Formula  System  Functional  Remark  Result
hydroxylated α-cristobalite SiO₂(101) with 4.9 single silanols per nm², after adsorption of 4.9 HF per nm²  simulation cell with a 1.63 nm² cross-section parallel to the surface  r2SCAN+rVV10  -  highest occupied level of the slab (relative to vacuum) -7.99 eV; lowest unoccupied level of the slab (relative to vacuum) -2.30 eV
P4mm BaTiO₃(001) slab between two RuO₂-terminated SrRuO₃(001) electrodes held at the same potential  17 cation planes thick, ending in BaO, cubic perovskite SrRuO3 strained to fit the film, abrupt single-domain model, with Sr in place of all the outermost cations at its top interface, polarized away from the top interface, planes counted from the interface that the polarization points away from  r2SCAN+rVV10  not checked against measurements  mean cation Bader charge in cation plane 7 1.56 e; mean cation Bader charge in cation plane 8 2.30 e; mean cation Bader charge in cation plane 9 1.56 e; mean cation Bader charge in cation plane 10 2.30 e; mean cation Bader charge in cation plane 11 1.56 e; mean cation Bader charge in cation plane 12 2.30 e
ligand substitution [Co(H₂O)₆]²⁺ + H₂PO₄⁻ ⇄ [Co(H₂PO₄)(H₂O)₅]⁺ + H₂O in aqueous medium  ligand, in any protonation state: phosphate  ωB97M-V/C-PCM//B3LYP-D4 with no outer waters  the same calculation in ωB97M-V/SMD missed its lab check  log10 of the binding constant at 25 °C 8.8
gaseous SeOBr  name: bromooxoselenium  B2GP-PLYP-D3(BJ)//ωB97X-D3(BJ)  not checked against measurements; a ground state's spin is unsure  adiabatic electron affinity 2.31 eV; anion vertical detachment energy 3.99 eV